DFT results

Compound & Symmetry & Functional & Result \\
\hline
titanium dioxide & P3_121 & r²SCAN & electron occupation of the 3d subshell per titanium atom 2.0; occupied Ti 3d band center relative to the valence band maximum -2.37 eV; electron occupation of the 2p subshell per oxygen atom 4.8; occupied O 2p band center relative to the valence band maximum -1.65 eV \\
Zn5Ga7 & C2/m & r²SCAN & electron occupation of the 3d subshell per zinc atom 10; DOS-weighted average of E − EF over occupied Zn 3d states -7.89 eV; electron occupation of the 4s subshell per gallium atom 1.3; DOS-weighted average of E − EF over occupied Ga 4s states -6.10 eV; electron occupation of the 4p subshell per gallium atom 2.3; DOS-weighted average of E − EF over occupied Ga 4p states -3.92 eV \\
HoCr6Ge6 & Amm2 & r²SCAN & electron occupation of the 5d subshell per holmium atom 2.3; DOS-weighted average of E − EF over occupied Ho 5d states -3.26 eV; electron occupation of the 3d subshell per chromium atom 5.1; DOS-weighted average of E − EF over occupied Cr 3d states -2.38 eV; electron occupation of the 4s subshell per germanium atom 1.4; DOS-weighted average of E − EF over occupied Ge 4s states -9.07 eV \\
MnCo2 & Fd-3m & r²SCAN & electron occupation of the 3d subshell per manganese atom 5.7; DOS-weighted average of E − EF over occupied Mn 3d states -2.58 eV; electron occupation of the 3d subshell per cobalt atom 7.8; DOS-weighted average of E − EF over occupied Co 3d states -2.97 eV \\
CaFeO(AsO4) & P2_12_12_1 & r2SCAN+U & electron occupation of the 3d subshell per iron atom 5.7; occupied Fe 3d band center relative to the valence band maximum -5.72 eV; electron occupation of the 4s subshell per arsenic atom 0.5; occupied As 4s band center relative to the valence band maximum -9.44 eV; electron occupation of the 4p subshell per arsenic atom 1.2; occupied As 4p band center relative to the valence band maximum -5.67 eV \\
hafnium oxysulfate & Pnma & r²SCAN & electron occupation of the 5d subshell per hafnium atom 1.7; occupied Hf 5d band center relative to the valence band maximum -3.81 eV; electron occupation of the 3p subshell per sulfur atom 1.2; occupied S 3p band center relative to the valence band maximum -7.29 eV; electron occupation of the 2p subshell per oxygen atom 4.9; occupied O 2p band center relative to the valence band maximum -3.46 eV \\
Pd4Pt3Ag2 & C2/m & r²SCAN & electron occupation of the 4d subshell per palladium atom 9.3; DOS-weighted average of E − EF over occupied Pd 4d states -2.54 eV; electron occupation of the 5d subshell per platinum atom 9.0; DOS-weighted average of E − EF over occupied Pt 5d states -2.68 eV; electron occupation of the 4d subshell per silver atom 9.8; DOS-weighted average of E − EF over occupied Ag 4d states -4.34 eV \\
SrW6S8 & R-3 & r²SCAN & electron occupation of the 5d subshell per tungsten atom 5.0; DOS-weighted average of E − EF over occupied W 5d states -2.83 eV; electron occupation of the 3p subshell per sulfur atom 4.6; DOS-weighted average of E − EF over occupied S 3p states -4.10 eV \\
BiInGa2S6 & C2/c & r²SCAN & electron occupation of the 6s subshell per bismuth atom 2.0; occupied Bi 6s band center relative to the valence band maximum -9.79 eV; electron occupation of the 6p subshell per bismuth atom 2.1; electron occupation of the 5s subshell per indium atom 0.9; occupied In 5s band center relative to the valence band maximum -6.35 eV; electron occupation of the 5p subshell per indium atom 1.5 \\
Ta4InC3 & P6_3/mmc & r²SCAN & electron occupation of the 2p subshell per carbon atom 3.3; DOS-weighted average of E − EF over occupied C 2p states -5.30 eV \\
HgC3NH4Br2 & P-1 & r2SCAN+rVV10 & electron occupation of the 2p subshell per nitrogen atom 3.6; occupied N 2p band center relative to the valence band maximum -4.36 eV; electron occupation of the 1s subshell per hydrogen atom 0.7; occupied H 1s band center relative to the valence band maximum -5.40 eV; electron occupation of the 5d subshell per mercury atom 9.9; occupied Hg 5d band center relative to the valence band maximum -5.65 eV \\
Sr2InTeO6 & P2_1/c & r²SCAN & electron occupation of the 5p subshell per tellurium atom 1.5; DOS-weighted average of E − EF over occupied Te 5p states -7.72 eV; electron occupation of the 2p subshell per oxygen atom 5.0; DOS-weighted average of E − EF over occupied O 2p states -4.70 eV \\
Rb6MoP4 & P6_3mc & r2SCAN+rVV10 & electron occupation of the 4p subshell per rubidium atom 6.0; occupied Rb 4p band center relative to the valence band maximum -11.99 eV; electron occupation of the 4d subshell per molybdenum atom 5.1; electron occupation of the 3p subshell per phosphorus atom 4.3; occupied P 3p band center relative to the valence band maximum -1.41 eV \\
PdCd2Ga & P6_3/mmc & r²SCAN & electron occupation of the 4d subshell per palladium atom 9.4; DOS-weighted average of E − EF over occupied Pd 4d states -3.60 eV; electron occupation of the 4d subshell per cadmium atom 10; DOS-weighted average of E − EF over occupied Cd 4d states -9.36 eV; electron occupation of the 4s subshell per gallium atom 1.5; DOS-weighted average of E − EF over occupied Ga 4s states -6.48 eV \\
MoRhPt & Imm2 & r²SCAN & electron occupation of the 4d subshell per molybdenum atom 5.1; DOS-weighted average of E − EF over occupied Mo 4d states -2.95 eV; electron occupation of the 4d subshell per rhodium atom 8.2; DOS-weighted average of E − EF over occupied Rh 4d states -2.83 eV; electron occupation of the 5d subshell per platinum atom 8.8; DOS-weighted average of E − EF over occupied Pt 5d states -4.03 eV \\
Cs2Cd2Se2S & C2/m & r2SCAN+rVV10 & electron occupation of the 5p subshell per cesium atom 6.0; occupied Cs 5p band center relative to the valence band maximum -8.04 eV; electron occupation of the 4d subshell per cadmium atom 10; occupied Cd 4d band center relative to the valence band maximum -7.93 eV; electron occupation of the 4p subshell per selenium atom 5.2; occupied Se 4p band center relative to the valence band maximum -1.68 eV \\